Simulation summary

HgTh6Te5 (mercury thorium telluride) (space group P4/mmm) (partner: MgO(001)) was studied in r2SCAN+rVV10, where its adhesion energy per unit area on MgO(001) at the r²SCAN+rVV10 level equals 0.92 J m-2 and its wetting ratio with the (001) surface of MgO calculated using r2SCAN with rVV10 nonlocal correlation equals 0.37.
Fm-3m Al(111) on Cmce Bi2TeO6(111) was studied in r2SCAN+rVV10, where its shortest interfacial contact distance equals 1.70 Å and its interfacial dipole equals 0.174 eV.